3R β-CuCNS (R3m, No. 160), Ru dopant on a Cu site (Ru_Cu), 1 in 8; r²SCAN (remark: doubtful); max. atomic spin moment ms: 1.681 μ_B
CrPO5 (P4/n), sheet, 1 layer; HISS; max. atomic spin moment ms: 0.984 μ_B
Cl6 K1 Li1 Mn1 (P312, No. 149); r²SCAN; max. atomic spin moment ms: 2.995 μ_B
Br4 F2 Os1 Rb2 (C2/m, No. 12); Hartree-Fock; max. atomic spin moment ms: 1.391 μ_B
clinopyroxene cobalt metagermanate, (001) surface, 7.4 Å film; r2SCAN+rVV10; max. atomic spin moment ms: 2.637 μ_B
SmOF (samarium oxyfluoride) (Pnma, No. 62), (001) surface, 3.4 Å film; PBEsol; max. atomic spin moment ms: 4.909 μ_B
Ca3CoRhO6 (R-3c); r2SCAN+rVV10; max. atomic spin moment ms: 2.863 μ_B [expt.: ordered moment = 3.7 μB (for Co, along c, ordered trigonal prismatic Co site, neutron diffraction)]
As2 Ba1 O8 V1 (C2/m, No. 12); HSE06; max. atomic spin moment ms: 0.855 μ_B
Ac1 Cu1 F6 (R-3m, No. 166); HSE06; max. atomic spin moment ms: 1.223 μ_B
Ba2 Ca1 O6 Ru1 (Fm-3m, No. 225), (110) surface, 5.9 Å film; vdW-DF2 (remark: not the ground state); max. atomic spin moment ms: 1.161 μ_B
F8 Fe2 Mn1 (I-42m, No. 121), (101) surface, 4.3 Å film; HSE06 (remark: not the ground state); max. atomic spin moment ms: 4.383 μ_B
Dy2O2S (dysprosium oxysulfide) (P-3m1, No. 164); HISS; max. atomic spin moment ms: 4.925 μ_B [expt.: ordered moment = 4.41 μB (for Dy, 1.5 K)]
Ba3 N2 Ni1 O1 (P4/mmm, No. 123), S dopant on a N site (S_N), 1 in 8; HSE06 (remark: doubtful); max. atomic spin moment ms: 1.197 μ_B
Ba3 O9 Ru2 Sr1 (P-3m1, No. 164); HISS; max. atomic spin moment ms: 1.894 μ_B
MoSn4S10 (C2/m); HSE06; max. atomic spin moment ms: 1.497 μ_B
O8 P2 Sc1 V1 (C2/m, No. 12); vdW-DF2; max. atomic spin moment ms: 1.807 μ_B